Simulation summary

Compound  Method  Result
amorphous Ti0.50(Si,Ge)0.50 contact to Si0.5Ge0.5 with Si replaced by C at film site 6 (sample 12, neighbouring atoms 4 Ti, 1 Ge and 1 Si)  r2SCAN  volume expansion caused by the dopant -11.6 Å3; residual energy (dopant removed) -0.00012 eV; absolute residual volume change after dopant removal 0.16 Å3
S_Si defect coordinated to 2 Ti and 4 Si at site 2 in plane 1 of Si/a-Ti0.33Si0.67 junction sample 1  PET-MAD (a learned potential, unrelaxed)  energy of segregation from the bulk -1.12 eV